Calculated properties

compound	space group	case	functional	remark	result
SnTiNb2S8	-	neutral vacancy on the S sublattice (site 7 of 8) in a sheet, calculated in a cell of 36 atoms	DFT-PBEsol	doubtful	electron work function 5.3 eV
Mg5Ag4Cu	P4/mmm	-	PET-OMat-S (machine-learned potential)	-	average volume per atom 18 Å³/atom